Simulation summary

With PBEsol, we obtain for polar orthorhombic (Pca21) ZrO2 with Y on 6.25% of the cation sites and H on 3.12% of the anion sites (stress-free, one Zr30Y2O62H2 SQS, homogeneous ferroelectric reversal along the tetragonal-mediated path) (remark: not checked against measurements) a ferroelectric switching barrier of 39.9 meV per formula unit, an energy of the polarization-reversed state with respect to the starting state, for a fixed dopant arrangement of 16.4 meV per formula unit and a spontaneous polarization P_s (half the switched charge along c) of 49.9 μC/cm2.

Calculations on polar orthorhombic (Pca21) ZrO2 with V on 6.25% of the cation sites and N on 3.12% of the anion sites (stress-free, one quasi-random Zr30V2O62N2 cell, uniform polarization reversal with the polar and spacer layers swapping roles) with PBEsol (remark: not checked against measurements) yield a ferroelectric switching barrier of 28.4 meV per formula unit, an energy of the polarization-reversed state with respect to the starting state, for a fixed dopant arrangement of 14.1 meV per formula unit and a spontaneous polarization P_s (half the switched charge along c) of 47.3 μC/cm2.

Calculations on HfO2:Gd (Pca2₁, 6.25% cation-site substitution, 1.56% of O sites vacant for charge balance) ((111) film, +3% biaxial strain, Hf30Gd2O63 SQS cell, homogeneous polarization switching via the tetragonal phase) with LDA (remark: not checked against measurements; the tetragonal structure is no minimum here, so the path may pass by others) yield a ferroelectric switching barrier of 34.3 meV per formula unit, an energy of the polarization-reversed state with respect to the starting state, for a fixed dopant arrangement of 14.8 meV per formula unit and a spontaneous polarization P_s (half the switched charge along c) of 42.8 μC/cm2.

Calculations on Hf0.5Zr0.5O2:Er (Pca2₁, 6.25% cation-site substitution, 1.56% of O sites vacant for charge balance) ((111) film, +2% biaxial strain, Hf15Zr15Er2O63 SQS cell, homogeneous polarization switching via the tetragonal phase) with LDA (remark: not checked against measurements) yield a ferroelectric switching barrier of 28.5 meV per formula unit, an energy of the polarization-reversed state with respect to the starting state, for a fixed dopant arrangement of 8.2 meV per formula unit and a spontaneous polarization P_s (half the switched charge along c) of 46.5 μC/cm2.

Calculations on ZrO2:Sn (Pca2₁, Sn on 6.25% of cation sites) ((001) film, 0% biaxial strain, Zr30Sn2O64 SQS cell, homogeneous polarization switching with polar and spacer layers interchanged) with HSE06 on r²SCAN+rVV10 geometries (remark: not checked against measurements) yield a ferroelectric switching barrier of 36.4 meV per formula unit.

With r2SCAN, we obtain for wurtzite AlN with 12.5% Ca and 12.5% Sn on the cation sublattice (stress-free, single Al36Ca6Sn6N48 special quasirandom structure, collective polarization reversal through the hexagonal-BN-like intermediate) (remark: not checked against measurements) a ferroelectric switching barrier of 251.2 meV per formula unit, an energy of the polarization-reversed state with respect to the starting state, for a fixed dopant arrangement of -9.6 meV per formula unit and a spontaneous polarization P_s (half the switched charge along c) of 122.5 μC/cm2.

With PBEsol, we obtain for polar orthorhombic (Pca21) Hf0.5Zr0.5O2 ((011) film at +3% biaxial strain, one quasi-random Hf16Zr16O64 cell, lowest unconstrained path found for polarization reversal in 32 formula units) (remark: not checked against measurements; the path passes a structure below both polar states) a ferroelectric switching barrier of 19.1 meV per formula unit.

Calculations on wurtzite AlN with Li on 12.5% of the cation sites and Si on 25% of the cation sites (stress-free, one quasi-random Al30Si12Li6N48 cell, lowest unconstrained path found for polarization reversal in 48 formula units) with HSE06 on r²SCAN+rVV10 geometries (remark: not checked against measurements) yield a ferroelectric switching barrier of 84.6 meV per formula unit.

With PBEsol, we obtain for polar orthorhombic (Pca2_1) Hf0.5Zr0.5O2, La on 3.12% of cation sites, Gd on 3.12% of cation sites, compensating O vacancies on 1.56% of O sites (fully relaxed at zero stress, one Hf15Zr15LaGdO63 special quasirandom structure, uniform switching path that exchanges the polar and spacer layers) (remark: not checked against measurements) a ferroelectric switching barrier of 49.2 meV per formula unit, an energy of the polarization-reversed state with respect to the starting state, for a fixed dopant arrangement of 16.5 meV per formula unit and a spontaneous polarization P_s (half the switched charge along c) of 48.2 μC/cm2.

Calculations on polar orthorhombic (Pca21) ZrO2 with Al on 12.5% of the cation sites and compensating vacancies on 3.12% of the O sites, with the dopants filling adjacent cation planes in turn, normal to the polar phase's c axis (stress-free, Zr28Al4O62 cell, uniform polarization reversal with oxygen crossing the cation planes, through Pbcm) with LDA (remark: not checked against measurements; the polar phase is strongly distorted) yield a ferroelectric switching barrier of 91.5 meV per formula unit, an energy of the polarization-reversed state with respect to the starting state, for a fixed dopant arrangement of -0.1 meV per formula unit and a spontaneous polarization P_s (half the switched charge along c) of 74.2 μC/cm2.

Calculations on Hf0.75Zr0.25O2:Gd (Pca2₁, 12.5% cation-site substitution, 3.12% of O sites vacant for charge balance) (no applied stress, one quasirandom Hf21Zr7Gd4O62 supercell, single-domain homogeneous reversal, Pbcm-mediated, O crossing from one side of the cation planes to the other) with r2SCAN (remark: not checked against measurements) yield a ferroelectric switching barrier of 180.0 meV per formula unit, an energy of the polarization-reversed state with respect to the starting state, for a fixed dopant arrangement of 25.1 meV per formula unit and a spontaneous polarization P_s (half the switched charge along c) of 69.9 μC/cm2.

Calculations on wurtzite AlN with Mg on 16.7% of the cation sites and Zr on 16.7% of the cation sites ((0001) film at +2% biaxial strain, one quasi-random Al32Mg8Zr8N48 cell, uniform polarization reversal through the layered hexagonal structure) with r2SCAN (remark: not checked against measurements) yield a ferroelectric switching barrier of 149.1 meV per formula unit, an energy of the polarization-reversed state with respect to the starting state, for a fixed dopant arrangement of -5.7 meV per formula unit and a spontaneous polarization P_s (half the switched charge along c) of 102.5 μC/cm2.